{"compound": "subsurface interstitial B under the Si/Ti-terminated C54-TiSi2(131) surface", "system": "axes a < b < c, 1.4 B atoms/nm², most stable site up to 2.15 Å deep", "method": "RPBE on rescaled rev-vdW-DF2 geometries", "remark": "the same calculation in rev-vdW-DF2 missed its lab check on pure metals", "boron absorption energy (gas reference: BH3 minus 3/2 H2, negative for exothermic uptake) [eV]": -0.88, "ΔE relative to on-surface B [eV]": -0.32}
{"compound": "subsurface interstitial B under the Si-terminated tetragonal WSi2(112) surface", "system": "1.2 B atoms/nm², most stable site up to 2.15 Å deep", "method": "r2SCAN+rVV10 on rescaled rev-vdW-DF2 geometries", "remark": "the same calculation in rev-vdW-DF2 missed its lab check on pure metals", "boron absorption energy (gas reference: BH3 minus 3/2 H2, negative for exothermic uptake) [eV]": -0.37}
{"compound": "subsurface interstitial P under the Si-terminated TaSi2(10-12) surface", "system": "1.0 P atoms/nm², most stable site up to 2.15 Å deep", "method": "RPBE on rescaled rev-vdW-DF2 geometries", "remark": "the same calculation in rev-vdW-DF2 missed its lab check on pure metals; a host atom moved far off its site; metastable, as a structure with a displaced host atom lies over 1 eV lower", "phosphorus absorption energy (gas reference: PH3 minus 3/2 H2, negative for exothermic uptake) [eV]": 2.93, "ΔE relative to on-surface P [eV]": 4.01}
{"compound": "subsurface interstitial F under the Ni-terminated δ-Ni2Si(100) surface", "system": "axes b < a < c, 1.9 F atoms/nm², most stable site 2.15 to 4.3 Å deep", "method": "r2SCAN+rVV10 on rescaled rev-vdW-DF2 geometries", "remark": "the same calculation in rev-vdW-DF2 missed its lab check on pure metals; the clean slab may be magnetic; metastable, as a structure with a displaced host atom lies lower", "F absorption energy relative to gas-phase HF − ½ H2 (negative = exothermic) [eV]": 3.54}
{"compound": "interstitial H in the subsurface of Si-terminated ZrSi2(021)", "system": "with c < a < b, 1.6 hydrogen atoms per square nanometre, lowest-energy site up to 2.58 Å beneath the surface", "method": "BEEF-vdW on rescaled rev-vdW-DF2 geometries", "remark": "the same calculation in rev-vdW-DF2 missed its lab check on pure metals", "H solution energy relative to half a gas-phase H2 molecule (negative if exothermic) [eV]": 0.54, "ΔE relative to on-surface H [eV]": 0.94}
{"compound": "O at a subsurface interstitial site of Ti(0001)", "system": "energetically most favourable site 2.15–4.3 Å into the slab, at 1.9 O atoms per square nanometre", "method": "rev-vdW-DF2", "remark": "this method missed its lab check on pure metals; magnetic, but relaxed without spin", "oxygen absorption energy from H2O gas with release of H2 gas (positive = endothermic) [eV]": -3.63, "ΔE relative to on-surface O [eV]": 0.04}
{"compound": "subsurface interstitial B under the Al/Co-terminated CoAl(110) surface", "system": "1.5 B atoms/nm², most stable site up to 2.15 Å deep", "method": "rev-vdW-DF2", "remark": "this method missed its lab check on pure metals; run without spin, though it may be magnetic; a host atom moved far off its site", "boron absorption energy (gas reference: BH3 minus 3/2 H2, negative for exothermic uptake) [eV]": -0.51, "ΔE relative to on-surface B [eV]": 0.46}
{"compound": "S absorbed interstitially below the TiN(100) surface", "system": "energetically most favourable site 2.15–4.3 Å into the slab, at 1.4 S atoms per square nanometre", "method": "RPBE on rescaled rev-vdW-DF2 geometries", "remark": "the same calculation in rev-vdW-DF2 missed its lab check on pure metals; a host atom moved far off its site; metastable, as a structure with a displaced host atom lies over 1 eV lower", "sulfur absorption energy from H2S gas with release of H2 gas (positive = endothermic) [eV]": 8.84, "ΔE relative to on-surface S [eV]": 9.22}